| compound | functional | remark | result |
|---|---|---|---|
| substitutional point defect C_B in an unsupported h-BN monolayer | r2SCAN+rVV10 | a lower bound, as the guest's own compounds aren't counted; not checked against measurements | neutral formation energy, B-rich, with C from graphite 4.47 eV; neutral formation energy, N-rich, with C from graphite 1.78 eV |
| 2H-MoS$_{2}$ (monolayer, free-standing), defect: NO_S | r2SCAN+rVV10 | the same atoms are lower as another defect; a lower bound, as the guest's own compounds aren't counted; not checked against measurements | E$_{f}$ (q = 0), Mo-rich, μ_N from N$_{2}$ gas and μ_O from O$_{2}$ gas -0.12 eV; E$_{f}$ (q = 0), S-rich, μ_N from N$_{2}$ gas and μ_O from O$_{2}$ gas 1.27 eV |
| W-site Ge in free-standing 2H-WS$_{2}$ single layer | rev-vdW-DF2 | not checked against measurements | formation energy when neutral (from diamond-structure Ge and bcc W) 5.16 eV |
| isolated bismuth adatom on an unsupported 2H-WSe$_{2}$ monolayer | r2SCAN+rVV10 | not checked against measurements | formation energy in the neutral charge state (μ_Bi from bulk Bi) 2.26 eV |